Calculations on AlAsO₃ (Pnma) with DFT-HSE06 yield a calculated band gap of 4.86 eV.